With LAK on r²SCAN geometries, we obtain for the nearest metal to an H on metal at an O vacancy holding two H (charge 0) in amorphous InGaZnO_x (In/Ga/Zn molar ratio 1/1/4) (remark: such values missed their lab check; a learned potential made the glass; some sites include a lasting rearrangement of the glass) a ⁷¹Ga nuclear quadrupole coupling constant C_Q (largest absolute value, 4 sites with Ga in that position) of 18.4 MHz and a 1σ variability of the ⁷¹Ga QCC magnitude (C_Q) among 4 Ga sites of 5.7 MHz.